Computed values

single O vacancy near where Al<sub>2</sub>O<sub>3</sub> meets the In-terminated (001) face of InP, 3.3 Å into the amorphous Al2O3 from interface 2, the lower cation-terminated (001) face of InP against Al2O3, at a site bonded to 3 Al, Fermi level at the VBM of InP, against O2 molecules
functional: r2SCAN meta-GGA
remark: one site in one model; a nearby site is lower; a lower state of another sort isn't counted; includes a wider rearrangement of the stack; a lower structure may be missing; not checked against measurements
E<sub>f</sub> (q = +2): 4.37 eV